Calculated properties

LDA gives GaIn2AlP4 (Pm) (remark: doubtful: it includes the strain energy of another functional's geometry) an In3GaP4–Al3GaP4 mixing energy (Pm endmembers as reference) of -2.894 meV per atom.